Calculated properties

tetragonal ScNiRuSi₂ (I-4m2) by r2SCAN → states at the Fermi level per eV per atom of its element (Sc 3d) 0.80, states at the Fermi level per eV per atom of its element (Ni 3d) 0.33, states at the Fermi level per eV per atom of its element (Ru 4d) 0.56, states at the Fermi level per eV per atom of its element (Si 3p) 0.21
orthorhombic BaMgAg₂Au (Imm2) by r2SCAN → unscreened plasma energy of free electrons 4.60 eV, least unscreened plasma energy over polarisations 4.41 eV, lowest plasmon 7.73 eV, plasmonic quality −ε1/ε2 at 633 nm 1.0, sunlight absorbed by an opaque piece 29 %, daylight through a 10 nm film 40 %
rhombohedral Sr₃Pd₂ (R-3) by r2SCAN → states at the Fermi level per eV per atom of its element (Sr 4d) 0.39, states at the Fermi level per eV per atom of its element (Pd 4d) 0.073
CaAu11Al (C2/m) by r2SCAN → permittivity at 633 nm (ε1) -14, permittivity at 633 nm (ε2) 13